Simulation summary

Crystal, Space group, Case, measured, Functional, Result
Y2Ca3Si3O12, Ia-3d, -, -, r²SCAN, bulk elastic modulus 127 GPa
LaCs3F6, Ia-3, -, -, r2SCAN+rVV10, theoretical density 4.04 g/cm^3; E_hull (compound itself excluded from the hull) 75 meV/atom; atomisation energy per atom 4.70 eV/atom
rock salt ScN, Fm-3m, -, smallest direct gap = 2.1 eV (rock-salt), HSE, calculated minimum vertical gap between the valence and conduction bands 2.00 eV
GaInAuAgO4, P2/m, -, -, HSE, net magnetic moment μ 0.00 μB/atom
Y5SiS4, I4/m, -, -, r²SCAN, net magnetic moment μ 0.00 μB/atom
Ga3Mo2Zr3B, P6_3/mcm, -, -, GGA-PBEsol, cell volume per atom 15.9 A^3/atom
AlAuZn2Te4, I-42m, -, -, r²SCAN, formation enthalpy -0.46 eV/atom
Mg2B3C3, P63/mcm, face: (0 0 1), -, r²SCAN, relative area of the {0001} form in the equilibrium morphology 46 %
CsRbSc4Hf6N12, P2/m, -, -, GGA-PBEsol, theoretical density 8.84 g/cm^3; E_hull (compound itself excluded from the hull) 19 meV/atom; D(EF) 0.10 per eV per atom
SnTe2, Pnnm, -, -, r2SCAN+rVV10, theoretical density 5.95 g/cm^3; E_hull (compound itself excluded from the hull) 110 meV/atom; atomisation energy per atom 2.91 eV/atom; D(EF) 0.26 per eV per atom
Al8Ni9Si8, F-43m, "V_{Ni}^× defect, Ni-rich", -, r²SCAN, formation energy 0.51 eV
Sr2La4Al6O18, Pm, -, -, r²SCAN, cell volume per atom 11.2 A^3/atom
BiZnO2F, P4mm, -, -, HSE, calculated band gap 2.54 eV
Pt2MgSc, Fm-3m, (111) slab, -, r²SCAN, workfunction 3.86 eV
BeCd4S5, I-4, (210) slab, -, r²SCAN, VBM depth below vacuum 6.33 eV
lautite (CuAsS), Pnma, -, -, HSE, net magnetic moment μ 0.00 μB/atom